DFT results

## RhTeY (space group #216)
r²SCAN0 results
calculated band gap: 1.7 eV

## PdMn3B2 (space group Fmm2)
r²SCAN-L results
magnetic moment: 1.2 μB per atom

## Cd₂MgTe₅Zn₂ (space group #44)
PBEsol results
remark: without LO-TO splitting
highest zone-center phonon: 282 cm⁻¹

## HfS₄Sr₂ (space group #55)
AM05 results
remark: doubtful: it includes the strain energy of another functional's geometry
formation energy: -1.8 eV per atom

## AsPSr₄ (space group #63)
r2SCAN results
density: 3.947 g/cm³
mean distance to the nearest neighbour: 3.143 Å
lattice constant a: 6.782 Å
lattice constant b: 16.69 Å
lattice constant c: 6.785 Å
mean distance from the P site to its 9 nearest neighbours: 3.342 Å

## Ba₂GeRh₂Si₅ (space group #38)
HSE06 results
calculated band gap: 0.0 eV

## CdHgSe₂ (space group #160)
r2SCAN results
lattice constant a: 4.359 Å
lattice constant c: 21.29 Å
density: 6.697 g/cm³
mean distance to the nearest neighbour: 2.663 Å

## AlBeInSe₄ (space group #82)
PET-OMat-S (machine-learned potential) results
lowest optical phonon at the zone centre (negative if imaginary): 78.02 cm⁻¹
mean lattice thermal conductivity at 300 K: 6.811 W/(m K)
lattice thermal conductivity across the c axis at 300 K: 6.807 W/(m K)
lattice thermal conductivity along the c axis at 300 K: 6.820 W/(m K)
mean lattice thermal conductivity at 300 K with a single isotope of each element: 6.974 W/(m K)